Calculated properties

r2SCAN run on KH3Se2 [#8] finished: E_form = -0.38 eV atom⁻¹
r2SCAN+rVV10 run on BaSbO2Cl [#63] finished: E_form = -2.39 eV atom⁻¹
r2SCAN+rVV10 run on ZrBr4 (zirconium(IV) bromide) [#14] finished: E_form = -1.50 eV atom⁻¹ [observed: ZrBr4 (cubic, Pa-3): formation enthalpy -760.7 kJ/mol (298 K)]
r2SCAN run on LiScS2 [#141] finished: E_form = -2.00 eV atom⁻¹
r2SCAN+rVV10 run on K3Cu4Se4 [Amm2] finished: E_form = -0.67 eV atom⁻¹
r2SCAN run on SrCd2Si2 [#139] finished: E_form = -0.25 eV atom⁻¹
r2SCAN+rVV10 run on PbCl2 (lead dichloride) [#129], no spin finished: E_form = -1.40 eV atom⁻¹ [observed: PbCl2 (Pnma): formation enthalpy -85.9 kcal/mol (single crystal, 298 K, emf)]
r2SCAN run on SrSn3 [I4mm] finished: E_form = -0.35 eV atom⁻¹
r2SCAN+rVV10 run on Ba2AuBO3 [#164] finished: E_form = -2.50 eV atom⁻¹
r2SCAN+rVV10 run on LaSiI [#164] finished: E_form = -1.28 eV atom⁻¹
r2SCAN run on KSe [P63/m] finished: E_form = -1.08 eV atom⁻¹
r2SCAN run on Ca4OI6 [#186] finished: E_form = -2.03 eV atom⁻¹